DFT results

Q: What does hybrid DFT (HSE06) give for O interstitial near the amorphous HfO2/amorphous Al2O3 interface (inside the amorphous HfO2 film, 1.8 Å off interface 1, +2 state bonded to 2 aluminum and 1 oxygen, -2 state bonded to 4 aluminum) (remark: one site in one model; a metastable level; not converged with the cell's size; its depth differs with its charge; this method missed its lab check; includes rebonding)?
A: The ε_vert(-1→-2) − E_VBM(a-HfO2) is 3.27 eV, the reorganization energy in the final charge state, q = -1 → -2 is 2.01 eV and the ΔQ between the relaxed geometries of charge states -1 and -2 is 24.4 amu^½ Å.